Computed values

We ran PBEsol on HSE06 geometries on the Si-N pair (Si_In–N_O) in bixbyite In2O3 (charge +3, spin 1/2, on the In site with 6 O at a mean 2.19 Å, about C1 symmetry, nucleus: In with 5 O at 2.09 to 2.31 Å, 3.56 Å from the atom with the most spin) (remark: the sign means little, as η is near 1) and found that its quadrupole coupling eQVzz/h of ¹¹⁵In is 207 MHz.